Calculated properties

the third transition state in the aqueous cleavage of the Si-O bond of Si(OSiH3)F2-OSiH3 (a cluster model of SiO2) by NH3, 3 further explicit waters, etchant at 1 mol/L, associative path; at this point: 3 H transfers; ωB97M-V/SMD//B3LYP-D4; WBI(Si–O_leaving) 0.50; intrinsic atomic orbital (IAO) charge on the Si center 1.88 e; IAO charge q(O) of the leaving atom -0.99 e